rVV10 gives Lu2PbF2 (R-3m) a lowest optical phonon at the zone centre (negative if imaginary) of 28.93 cm⁻¹. LDA gives tetragonal BaSr2MgO (P4/mmm) a lowest optical phonon at the zone centre (negative if imaginary) of 52.99 cm⁻¹. HSE06 predicts that CsAgC2 (P4/mmm) (remark: doubtful) has a hole mass (harmonic mean over directions) of 0.903 m_e. r2SCAN gives MgNi2Ga (P4/mmm) a resistivity times mean free path, ρλ (in the basal plane) of 7.296 10⁻¹⁶ Ω m² and a resistivity times mean free path, ρλ (along c) of 8.603 10⁻¹⁶ Ω m².